| Compound | Case | Functional | Mean Bader charge of the Cl bonded to it (before the kick) [e] | Mean Bader charge of the Mo bonded to it (before the kick) [e] |
|---|---|---|---|---|
| pristine Mo(110) after an uptake of 4.8 Cl atoms nm⁻² | recoil ejection of MoCl from the surface, outward kick normal to the surface on all of MoCl including shared ligands, 10 Mo-Mo, 1 Mo-Cl, 2 Cl-Mo bonds to the surface, Mo 1.82 Å below the highest atom, A = 0.84 nm², T = 0 K | r2SCAN | -0.60 | 0.11 |